Simulation summary

| Formula | Symmetry | System | Theory | Remark | Result | observed |
|---|---|---|---|---|---|---|
| Cu2MgSrSi2 | P-3m1, no. 164 | - | r²SCAN-L | - | density of states within about 0.4 eV of the Fermi energy 0.408 states/eV per atom | - |
| wurtzite-stannite CZGeS | Pmn2_1, no. 31 | Ir_Zn center, 1 in every 4 substituted | HSE | - | calculated largest Eg near the Fermi energy 0.886 eV; calculated highest occupied to lowest unoccupied eigenvalue gap 0.886 eV; total spin magnetic moment of the cell 1 μ_B; highest spin magnetic moment among all atomic sites 0.517 μ_B | undoped Cu2ZnGeS4 (orthorhombic, Pmn21): band gap 2.1 eV |
| HfSbSe4 | C2/m | sheet, 1 layer | r²SCAN | doubtful: it includes the strain energy of another functional's geometry | E_f -0.83 eV per atom | - |
| ordered Au2Zn0.5Hg0.5GeS4 | Pm, no. 6 | - | HSE | doubtful: it includes the strain energy of another functional's geometry | formation energy referenced to the Pmn21 phases of Au2HgGeS4 and Au2ZnGeS4 3.941 meV atom⁻¹ | - |